Calculated properties

LaZn3Ca2 in P4/mmm by SevenNet-0 (machine-learned potential) → C44 19.19 GPa, ν_H 0.298, longitudinal wave speed c_L in a polycrystal 3.756 km s⁻¹, polycrystalline shear wave velocity 2.016 km s⁻¹, Debye temperature derived from elastic moduli 227.4 K
InGaAl2Sb4 in P-4m2 by PET-OMAD-S+D3(BJ) (machine-learned potential) → C44 33.05 GPa, ν_H 0.296, empirically predicted hardness H_V 3.730 GPa, longitudinal wave speed c_L in a polycrystal 4.066 km s⁻¹, polycrystalline shear wave velocity 2.189 km s⁻¹, Debye temperature derived from elastic moduli 236.2 K
Ag8SF6 in R-3 by DFT-PBEsol → C44 11.99 GPa, ν_H 0.447, longitudinal wave speed c_L in a polycrystal 3.443 km s⁻¹, polycrystalline shear wave velocity 1.063 km s⁻¹, Debye temperature derived from elastic moduli 144.5 K
ZnBiAsO in R-3m by SevenNet-0 (machine-learned potential) → C44 9.05 GPa, ν_H 0.401, longitudinal wave speed c_L in a polycrystal 3.480 km s⁻¹, polycrystalline shear wave velocity 1.417 km s⁻¹, Debye temperature derived from elastic moduli 177.5 K
SnCuPtZr in F-43m by DFT-PBEsol → C44 59.85 GPa, ν_H 0.408
Ti2WNi in Fm-3m by DFT-PBEsol → C44 83.11 GPa, ν_H 0.308, longitudinal wave speed c_L in a polycrystal 5.529 km s⁻¹, polycrystalline shear wave velocity 2.914 km s⁻¹, Debye temperature derived from elastic moduli 400.5 K
SnGa2ZnN4 in I-42m by PET-MAD-S 1.6+D3(BJ) (machine-learned potential) → C44 133.4 GPa, ν_H 0.279, longitudinal wave speed c_L in a polycrystal 6.708 km s⁻¹, polycrystalline shear wave velocity 3.713 km s⁻¹, Debye temperature derived from elastic moduli 534.3 K
Ga2Hf4CN in P-3m1 by DFT-PBEsol → C44 118.2 GPa, ν_H 0.227, longitudinal wave speed c_L in a polycrystal 5.041 km s⁻¹, polycrystalline shear wave velocity 2.995 km s⁻¹, Debye temperature derived from elastic moduli 395.8 K
Cu3Ir in P-6m2 by MACE-MPA-0 (machine-learned potential) → C44 48.91 GPa, ν_H 0.339, longitudinal wave speed c_L in a polycrystal 4.502 km s⁻¹, polycrystalline shear wave velocity 2.222 km s⁻¹, Debye temperature derived from elastic moduli 317.1 K
CaSb2TiO6 in R3 by DFT-PBEsol → C44 19.97 GPa, ω_max(Γ) of the simulation cell 674.7 cm^-1, ν_H 0.320
Li7O2I3 in I4/mmm by MACE-MPA-0 (machine-learned potential) → C44 3.24 GPa, ν_H 0.194, longitudinal wave speed c_L in a polycrystal 2.580 km s⁻¹, polycrystalline shear wave velocity 1.590 km s⁻¹, Debye temperature derived from elastic moduli 195.9 K
AgZnIn in F-43m by DFT-HSE06 → C44 9.60 GPa, ν_H 0.439, longitudinal wave speed c_L in a polycrystal 3.036 km s⁻¹, polycrystalline shear wave velocity 1.005 km s⁻¹, Debye temperature derived from elastic moduli 122.4 K